| Crystal | Space group | System | Theory | Remark | Result |
|---|---|---|---|---|---|
| InTl3Ba4P4 | #8 | - | DFT-LDA | doubtful: it includes the strain energy of another functional's geometry | enthalpy of formation -0.70 eV/atom |
| InSc3Sr2O8 | #8 | +2.25% (100) biaxial strain | SevenNet-0 (machine-learned potential) | - | lowest zone-centre optic mode frequency (negative when imaginary) 73.95 1/cm |
| Sn2NaCsO3 | #5 | - | DFT-LDA | - | m_h* (harmonic average over directions) 0.725 mₑ |
| K4AuCl3 | Pm-3m | - | BEEF-vdW | - | enthalpy of formation -1.69 eV/atom |
| ZrRuIrAl | F-43m | - | r²SCAN+rVV10 | - | enthalpy of formation -0.98 eV/atom |
| InK2TlCl4 | #10 | - | HSE06+BSE | - | n_BSE(589 nm) 2.125 |
| FeRuSc2 | #123 | - | r²SCAN | - | net magnetic moment μ 0.47 Bohr magnetons per atom |
| Ru2CoAl3 | P4/mmm | - | WC | - | N(E) within ~0.2 eV of E_F 0.684 states/eV per atom |
| Ga2PtS4 | #12 | - | DFT-LDA | - | N(E) within ~0.4 eV of E_F 0.452 states/eV per atom |
| SrSbBiO6 | P312 | +1.5% uniaxial strain along [11-20] | PET-OMat-S (machine-learned potential) | - | strain energy per atom 1.415 meV per atom; uniaxial stress (tension positive) 1.925 GPa |
| Ba3Sc3Ge2SbO14 | P321 | - | SevenNet-l3i5+D3(BJ) (machine-learned potential) | - | volume 15.8 Å^3/atom |
| Ga2Al2Cr | #69 | - | HSE | doubtful: the cell and its end members may not have kept one structure | alloy formation enthalpy from the Im-3m parent compounds CrGa4 and CrAl4 -9.512 meV per atom |
| MnFeAl2 | P4/mmm | - | HSE | doubtful: it relaxed to a cell whose proportions differ from the given one's by over 8%; without LO-TO splitting | highest optical phonon frequency at Γ 325 1/cm |
| CoZrSi2 | #166 | - | GGA-PBEsol | - | Debye temperature derived from elastic moduli 553.9 K |
| CuGaCl4 | I-4 | - | MACE-MPA-0 (machine-learned potential) | - | VRH shear modulus G 4.69 GPa; polycrystalline Young's modulus (Hill) 11.43 GPa; stiffness matrix element C11 11.73 GPa; stiffness matrix element C12 0.78 GPa; stiffness matrix element C13 6.48 GPa; stiffness matrix element C33 14.98 GPa |
| Sn3HfO8 | #115 | under uniaxial strain of -1% in the [001] direction | r²SCAN | - | strain energy per atom 0.624 meV per atom; uniaxial stress (tension positive) -1.442 GPa |
| MgZnO2 | P4/mmm | +1% uniaxial strain along [110], other dimensions held | PBEsol+D3(BJ) | - | strain energy per atom 1.061 meV per atom; uniaxial stress (tension positive) 3.471 GPa |
| Co2TaTiSi2 | #38 | - | r²SCAN+rVV10 | - | N(E) within ~0.2 eV of E_F 0.651 states/eV per atom |
| LaK2RbBr6 | #146 | - | GGA-PBEsol | - | theoretical E_g^dir 4.178 eV |
| Al3AsSb2 | #44 | - | DFT-LDA | - | polycrystalline P-wave velocity 5.072 km/s; shear sound speed (polycrystalline) 2.890 km/s; Debye temperature derived from elastic moduli 321.9 K |
| Ir2RhTa | #123 | - | GGA-PBEsol | without LO-TO splitting | highest optical phonon frequency at Γ 214 1/cm |
| La2Ba2O5 | #12 | - | HSE | - | theoretical E_g^dir 4.373 eV; m_h* (harmonic average over directions) 1.210 mₑ |
| PtAuGa | P63/mmc | on the lattice of PtNiGa | rev-vdW-DF2 | - | N(E) within ~0.2 eV of E_F 0.310 states/eV per atom |
| K3SbSe3 | R3m | - | HLE17 | - | m_h* (harmonic average over directions) 1.386 mₑ |